Calculations on TiAgAl (P3m1) with MACE-MPA-0 (machine-learned potential) yield an elastic tensor component C$_{44}$ of 27.75 GPa, a polycrystalline Poisson's ratio ν (Hill average) of 0.373, a polycrystalline longitudinal elastic wave velocity v$_{l}$ of 4.652 km s⁻¹, an aggregate shear-wave velocity V$_{S}$ of 2.093 km s⁻¹ and a Debye characteristic temperature from elastic data of 272.9 K.